We ran DFT (PBEsol) on Zr2Hf3N5 [No. 166] (under an applied pressure of 12 GPa) and found that its V/N is 11 Å3/atom. We ran r2SCAN meta-GGA on LiSbSe2 [No. 156] and found that its V/N is 29 Å3/atom.